Calculations on the recoil ejection of Br from the surface of initially bare Cu(110), then modified (added Br: 5.6 per nm²) (kick along the outward normal to the Br atom, which has 2 Br-Cu bonds to the surface and is outermost, 0.72 nm² cell at 0 K) with r2SCAN molecular dynamics (remark: this method missed its lab check on differences between elements' cohesive energies; may be off, as the trajectory didn't conserve energy well) yield a threshold recoil energy of 3.84 eV and a ratio of the threshold recoil energy to the frozen-atom removal energy of 1.14.

Calculations on the reaction Ir(C2H4)2(Cp)* + O* → Ir(cyclo[CCHCHCHCH])(C2H4)2* + OH* on Ir(211) with rev-vdW-DF2 (remark: this method missed its lab check; an adsorbate's ring lies on the surface, and has nearly left its metal; the barrier may be too low, as DFT didn't follow the whole path; the barrier may be far too high, as the path may not begin at the reactant's lowest pose) yield an activation barrier from the separately adsorbed reactants of 2.03 eV.

Calculations on an added F atom (bonded to 1 Si at 1.61 Å; 1.0 Å into the amorphous SiO2 from the Si0.5Ge0.5/SiO2 interface at the channel's upper face) at a Si dangling bond (backed by two Si and one Ge) with added F (charge 0; 0.2 Å into the amorphous SiO2 from the Si0.5Ge0.5/SiO2 interface at the channel's upper face) in a stack of HfO2/SiO2 on Si0.5Ge0.5(001) strained to Si with r2SCAN ΔSCF on HSE06 geometries (remark: atoms' shifts narrowly missed their lab check; one small model of the interface; the alloy is an ordered stand-in) yield a core-level F 1s binding energy (from the valence band maximum of Si0.5Ge0.5, calibrated to one measured line) of 685.75 eV.

With rev-vdW-DF2//r2SCAN+rVV10, we obtain for initially bare rutile SnO2(110), after replacing 7.0 O per nm² by 2 Br each (1.29 nm² cell) (remark: a rebuilt layer, which a real surface needn't reach; sensitive to the slab's thickness) a shift of the vacuum level from the unmodified surface (against the potential deep in the slab) of -0.17 eV.